{"formula": "second transition state of Ge-O bond rupture in the wet etching of GeO2 by aqueous HF2⁻ (cluster model Ge(OGeH3)2(OH)-OGeH3)", "case": "3 further explicit waters, etchant at 1 mol/L, associative path; at this point: H transfer", "xc": "B3LYP-D4/C-PCM", "remark": "the vibrations don't confirm a saddle", "Ge-O distance (bond to the leaving group) [Å]": 1.926}
{"formula": "surface reaction CH2CHC_ads → CHCHC_ads + H_ads on single-crystal Rh(100)", "xc": "r²SCAN+rVV10//rev-vdW-DF2", "remark": "not checked against measurements", "reaction energy (each species adsorbed separately) [eV]": 0.07}
{"formula": "monoclinic ZrO2", "sg": "P21/c", "case": "Ga on Zr's site next to Ga on Zr's site, in its lowest form at each charge", "xc": "HSE", "remark": "not checked against measurements", "change in formation energy at a hydrostatic volume change of -1.5% (charge -2, Fermi level at the valence band top) [meV]": -24, "change in formation energy at a hydrostatic volume change of +1.5% (charge -2, Fermi level at the valence band top) [meV]": 54, "change in formation energy at -2% biaxial strain in the (001) plane (charge -2, Fermi level at the valence band top) [meV]": -267, "change in formation energy at +2% biaxial strain in the (001) plane (charge -2, Fermi level at the valence band top) [meV]": 166, "change in formation energy at -1% strain under uniaxial stress along [100] (charge -2, Fermi level at the valence band top) [meV]": 41, "change in formation energy at +1% strain under uniaxial stress along [100] (charge -2, Fermi level at the valence band top) [meV]": -35}
{"formula": "rutile GeO2", "sg": "P42/mnm", "case": "Ga on Ge's site next to interstitial H, in its lowest form at each charge", "xc": "HSE", "remark": "not checked against measurements", "lowest principal value of the elastic dipole (positive if it expands the crystal) (charge 0) [eV]": 4.5, "middle principal value of the elastic dipole (positive if it expands the crystal) (charge 0) [eV]": 8.3, "highest principal value of the elastic dipole (positive if it expands the crystal) (charge 0) [eV]": 11.5}